tetragonal Ag2Pd3 in P4/mmm, no. 123; DFT (PBEsol); average DOS within approximately ±0.2 eV of the Fermi level: 0.826 states/eV per atom
SrRh4P3 in P4/mmm, +3.6% shear strain between [110] and [001]; r2SCAN meta-GGA; average DOS within approximately ±0.2 eV of the Fermi level: 0.331 states/eV per atom; strain energy: 2.777 meV/atom; shearing stress (τ): 1.537 GPa
monoclinic AlGaN5ScY2 in Cm, no. 8; SOGGA; mh* (harmonic average over directions): 1.873 m_0
PbMgSe2 in P4/mmm; HSE06 hybrid DFT (remark: doubtful: it includes the strain energy of another functional's geometry); ΔHf: -0.87 eV per atom